r²SCAN on r²SCAN+rVV10 geometries predicts that a surface In atom (bonded to 5 O, and to Cl of the adsorbate; 1.0 Å below the adsorbate-free surface's top heavy atom; one of 2 alike) beside reacted TaCl5 (split into Cl4Ta (on In and O) and Cl (on In)) on pristine bixbyite-type In2O3(111) (coverage = 0.56/nm2) (remark: other products may be lower) has a ground-state Bader charge of In of 1.91 e and a Bader charge on core-ionised In, counting the hole's positive charge of 2.35 e.